Simulation summary

Calculations on the reaction O-Ge(OMe)3* + H2O → O-Ge(OH)(OMe)2* + MeOH (co-reactant's ligand exchange; following O-H* + Ge(OMe)4 → O-Ge(OMe)3* + MeOH; the grafted Ge is bonded to one O of the surface) on (101) surface of α-cristobalite SiO₂ with 4.9 Q³ silanols per nm² (1.63 nm² supercell) with transition-state theory on HSE06-D3(BJ)//r2SCAN+rVV10 with a ωB97M-V cluster correction (remark: r2SCAN+rVV10 missed its lab check on barriers; a higher saddle may lie on the way; this method's largest rise lies between other states) yield a log10 of the rate of crossing the barrier in s⁻¹ (from the gas at 1 Torr, per free site, 100 °C) of -0.2, a log10 of the rate of crossing the barrier in s⁻¹ (from the gas at 1 Torr, per free site, 200 °C) of 0.3, a log10 of the rate of crossing the barrier in s⁻¹ (from the gas at 1 Torr, per free site, 300 °C) of 0.6, a log10 of the rate of crossing the barrier in s⁻¹ (from the gas at 1 Torr, per free site, 400 °C) of 0.9, a log10 of the rate constant of crossing the barrier in s⁻¹ (from the adsorbed state, 100 °C) of 1.6 and a log10 of the rate constant of crossing the barrier in s⁻¹ (from the adsorbed state, 200 °C) of 4.0. Calculations on the reaction Si-H* + Si3H8 → Si-SiH2(SiH3)* + SiH4 (ligand exchange on a hydrogen-ended surface) on H/Si(100)-(2×1) with one H at each end of every dimer (1.18 nm² supercell) with transition-state theory on HSE06-D3(BJ)//r2SCAN+rVV10 with a CCSD(T) cluster correction (remark: not checked against measurements) yield a log10 of the rate of crossing the barrier in s⁻¹ (from the gas at 1 Torr, per free site, 100 °C) of -27.1, a log10 of the rate of crossing the barrier in s⁻¹ (from the gas at 1 Torr, per free site, 200 °C) of -21.4, a log10 of the rate of crossing the barrier in s⁻¹ (from the gas at 1 Torr, per free site, 300 °C) of -17.6, a log10 of the rate of crossing the barrier in s⁻¹ (from the gas at 1 Torr, per free site, 400 °C) of -14.9, a log10 of the rate constant of crossing the barrier in s⁻¹ (from the adsorbed state, 100 °C) of -22.6 and a log10 of the rate constant of crossing the barrier in s⁻¹ (from the adsorbed state, 200 °C) of -15.4. With transition-state theory on rev-vdW-DF2//r2SCAN+rVV10, we obtain for the etch step NF3(g) → F (on 1 Ru) + NF2 (on 1 Ru) (NF3 breaking its N-F bond) on bare (110) facet of RuO₂ (1.18 nm² surface cell) (remark: not checked against measurements; its electronic state is in doubt; r2SCAN+rVV10's magnetism here may be an artefact) a log10 of the rate of crossing the barrier in s⁻¹ (from the gas at 1 Torr, per free site, 600 °C) of 4.5, a log10 of the rate constant of crossing the barrier in s⁻¹ (from the adsorbed state, 25 °C) of 11.8 and a log10 of the rate constant of crossing the barrier in s⁻¹ (from the adsorbed state, 600 °C) of 12.3. Calculations on the etch step (*N)(*O)2Si(NH2) + HF(g) → (*N)(*O)SiF(NH2) + *OH (HF breaking the Si-O back bond, with a neighbouring group of the surface as the proton's relay) on amorphous Si2N2O with 1.7 NH2, 3.4 OH and 3.4 NH per nm² (at the Si that starts bonded to O at 1.63, O at 1.64, N at 1.71 and N at 1.72 Å, whose 1.63 Å bond breaks, 1.18 nm² cell) with transition-state theory on RPBE//r2SCAN+rVV10 (remark: r2SCAN+rVV10 missed its lab check on barriers; its edge-sharing tetrahedra may be unusually reactive; one patch of a glass that a learned potential made; one site of one small amorphous model; the surface is metastable, as it has a lower form) yield a log10 of the rate of crossing the barrier in s⁻¹ (from the gas at 1 Torr, per free site, 250 °C) of -10.5, a log10 of the rate of crossing the barrier in s⁻¹ (from the gas at 1 Torr, per free site, 600 °C) of -5.4, a log10 of the rate constant of crossing the barrier in s⁻¹ (from the adsorbed state, 25 °C) of -18.5, a log10 of the rate constant of crossing the barrier in s⁻¹ (from the adsorbed state, 250 °C) of -4.9 and a log10 of the rate constant of crossing the barrier in s⁻¹ (from the adsorbed state, 600 °C) of 2.4. Calculations on the reaction Ga(CH3)3(g) → Ga(CH3)2* + CH3* (dissociative adsorption; Ga(CH3)2 goes to the As atom and CH3 to the Ga atom) at two bonded surface atoms (bare Ga and bare As) on clean GaAs(111)A-2×2 (1.66 nm² cell) with transition-state theory on RPBE//r2SCAN+rVV10 (remark: r2SCAN+rVV10 missed its lab check on barriers) yield a log10 of the rate of crossing the barrier in s⁻¹ (from the gas at 1 Torr, per free site, 400 °C) of -6.1, a log10 of the rate of crossing the barrier in s⁻¹ (from the gas at 1 Torr, per free site, 550 °C) of -5.2 and a log10 of the rate of crossing the barrier in s⁻¹ (from the gas at 1 Torr, per free site, 700 °C) of -4.5. Calculations on the reaction O-Co(C5H5)* + H2O → O-Co(OH)* + CpH (co-reactant's ligand exchange; following O-H* + CoCp2 → O-Co(C5H5)* + CpH; the grafted Co is bonded to two O of the surface) on hydroxylated monoclinic HfO₂(1̄11) with 2.3 terminal and 2.3 bridging OH/nm² (1.31 nm² surface cell) with transition-state theory on HSE06-D3(BJ)//r2SCAN+rVV10 (remark: r2SCAN+rVV10 missed its lab check on barriers; a spin crossing wasn't calculated; the barrier may be largely the molecule's release from another site; the products lie above the transition state) yield a log10 of the rate of crossing the barrier in s⁻¹ (from the gas at 1 Torr, per free site, 300 °C) of 1.7, a log10 of the rate of crossing the barrier in s⁻¹ (from the gas at 1 Torr, per free site, 400 °C) of 1.7, a log10 of the rate constant of crossing the barrier in s⁻¹ (from the adsorbed state, 100 °C) of -3.8, a log10 of the rate constant of crossing the barrier in s⁻¹ (from the adsorbed state, 200 °C) of -0.3, a log10 of the rate constant of crossing the barrier in s⁻¹ (from the adsorbed state, 300 °C) of 2.0 and a log10 of the rate constant of crossing the barrier in s⁻¹ (from the adsorbed state, 400 °C) of 3.6. With transition-state theory on r2SCAN+rVV10, we obtain for the reaction SiHCl3(g) + H* → SiHCl2* + HCl(g) (exchange with a surface group; the molecule's Si atom gives one of its own H atoms to the leaving group, and takes the surface's) at a surface Sn atom next to Ge on Ge(001)-(2×1):H (2.56 nm² surface cell) (remark: not checked against measurements) a log10 of the rate of crossing the barrier in s⁻¹ (from the gas at 1 Torr, per free site, 300 °C) of -10.2, a log10 of the rate of crossing the barrier in s⁻¹ (from the gas at 1 Torr, per free site, 400 °C) of -8.3, a log10 of the rate of crossing the barrier in s⁻¹ (from the gas at 1 Torr, per free site, 500 °C) of -6.9, a log10 of the rate constant of crossing the barrier in s⁻¹ (from an intermediate, 300 °C) of -1.9, a log10 of the rate constant of crossing the barrier in s⁻¹ (from an intermediate, 400 °C) of 0.3 and a log10 of the rate constant of crossing the barrier in s⁻¹ (from an intermediate, 500 °C) of 1.9. Calculations on the reaction PH3(g) → PH2* + H* (dissociative adsorption; PH2 goes to the Ga atom and H to the N atom) at two bonded surface atoms (bare Ga and bare N) on bare GaN (112̄0) surface (1.14 nm² supercell) with transition-state theory on HSE06-D3(BJ)//r2SCAN+rVV10 (remark: r2SCAN+rVV10 missed its lab check on barriers) yield a log10 of the rate of crossing the barrier in s⁻¹ (from the gas at 1 Torr, per free site, 700 °C) of 2.3, a log10 of the rate of crossing the barrier in s⁻¹ (from the gas at 1 Torr, per free site, 900 °C) of 2.5, a log10 of the rate of crossing the barrier in s⁻¹ (from the gas at 1 Torr, per free site, 1100 °C) of 2.6, a log10 of the rate constant of crossing the barrier in s⁻¹ (from the adsorbed state, 700 °C) of 7.5, a log10 of the rate constant of crossing the barrier in s⁻¹ (from the adsorbed state, 900 °C) of 8.4 and a log10 of the rate constant of crossing the barrier in s⁻¹ (from the adsorbed state, 1100 °C) of 9.1.